With RPBE, we obtain for Cu in Fm-3m (in tension along [211], other stresses relaxed) a true stress σ at a tensile strain of 1% of 1.23 GPa, a true stress σ at a tensile strain of 2.5% of 3.03 GPa, a true stress σ at a tensile strain of 5% of 5.70 GPa and a true stress σ at a tensile strain of 7.5% of 7.83 GPa.
With r2SCAN meta-GGA, we obtain for ZnS in P63mc (wurtzite structure, in tension along [0001], other stresses relaxed) a true stress σ at a tensile strain of 13.3% of 12.9 GPa and a true stress σ at a tensile strain of 15% of 12.6 GPa.